When BaLaBi in No. 139 is calculated with MACE-MPA-0 (machine-learned potential) (remark: without LO-TO splitting), the highest-frequency Γ mode without LO–TO splitting is 84 cm^-1.
We ran PET-OMat-S (machine-learned potential) on YCo₃B₂ in No. 191 ((0001) plane strained biaxially by +3%) and found that its ΔE vs. the undeformed cell is 11.94 meV/atom and its mean biaxial stress (tension positive) is 6.177 GPa.